Formula; Symmetry; Case; Functional; Remark; Result; experiment
hexagonal Zr5Sb3; P63/mcm; -; TPSS; -; DOS within ~0.4 eV of EF 0.864 states/eV per atom; -
tetragonal CaBa8; I4/mmm; (100) facet, 12.8 Å film; GGA-PBEsol; -; WF 2.43 eV; -
Ba2YS3; P-3m1; (11-20) surface, 12.5 Å film; GGA-PBEsol; -; WF 2.10 eV; -
monoclinic Ag2La2O5; C2/m; -; BLYP; -; DOS within ~0.4 eV of EF 0.225 states/eV per atom; -
monoclinic W3S4Te2; Cm; isolated sheet, 2 layers; HSE06+D3(BJ); doubtful; valence band maximum below the vacuum level 3.80 eV; -
tetragonal AlCuCr; P4/nmm; -; GGA-PBEsol; -; calculated band gap 0.00 eV; -
rhombohedral BiSc6O12; R-3; (10-11) facet, 11.9 Å film; r²SCAN; -; calculated band gap 0.00 eV; -
ordered W0.5Mo0.5; -; film, in (100) orientation,, about 8 Å thick, with Ru for the outermost Mo; r²SCAN; -; WF 4.12 eV; -
orthorhombic In3Ir; Cmcm; neutral Va_Ir center, 24-atom cell; r²SCAN+SOC; -; DOS within ~0.4 eV of EF 0.341 states/eV per atom; -
ZrMoAl6; P4/mmm; neutral Mo vacancy, 32-atom cell, from the pure elements; r²SCAN; -; ΔEf 1.63 eV; -
Hf2Co3Si4; P21/c; (001) surface, 7.2 Å film; HSE; -; calculated band gap 0.00 eV; -
Ta4NbW5; P4/mmm; (101) surface, 9.4 Å film; HSE; -; DOS within ~0.2 eV of EF 0.624 states/eV per atom; -
monoclinic Cu4TiHf2Si4; C2/m; neutral Va_Cu center, 33-atom cell; GGA-PBEsol; -; DOS within ~0.4 eV of EF 0.433 states/eV per atom; -
hexagonal Hf4SiN3; P63/mmc; neutral Si_i center, 48-atom cell; r²SCAN; -; DOS within ~0.4 eV of EF 0.350 states/eV per atom; -
Cu3SbSe4; Pmm2; -; HSE; -; calculated band gap 0.00 eV; Cu3SbSe4 (I-42m): band gap = 0.3 eV
monoclinic InPt2Ba2; C2/c; (010) facet, 9.3 Å film; r²SCAN; -; DOS within ~0.2 eV of EF 0.514 states/eV per atom; -
rhombohedral Ti2MgCaO6; R3; -; HSE; -; "calculated widest band gap in the vicinity of the Fermi level 5.330 eV; calculated E_gap (HOMO-LUMO) 5.330 eV"; -
orthorhombic Ni5Ge; Cmmm; -; GGA-PBEsol; -; "DOS within ~0.2 eV of EF 1.268 states/eV per atom; spin polarization near the Fermi level -24.09 %; maximum atom-resolved spin moment 0.158 Bohr magnetons"; -
monoclinic InZn2Y8; C2/m; (110) facet, 14.4 Å film; BEEF-vdW; doubtful: it includes the strain energy of another functional's geometry; surface formation energy 1.11 J m-2; -
orthorhombic IrY4Si7; Cmcm; far pair; HSE; doubtful; DOS within ~0.4 eV of EF 0.281 states/eV per atom; -
orthorhombic PbCd3SSeTe2; Fmmm; -; r²SCAN; doubtful: the cell and its end members may not have kept one structure; mixing energy relative to Pb4SSeTe2 and Cd4SSeTe2 in the Pmmm structure -8.361 meV atom⁻¹; -
monoclinic BiTe2; C2/m; isolated sheet, 2 layers; optB86b-vdW; -; valence band maximum below the vacuum level 4.68 eV; -
Hf2Mo2C3Si; P3m1; P substituting for C (site 1 of 6), 16.7% P; LDA; -; DOS within ~0.4 eV of EF 0.444 states/eV per atom; -
tetragonal WFe5Si4; P4/mmm; (110) facet, 5.8 Å film; GGA-PBEsol; -; calculated band gap 0.00 eV; -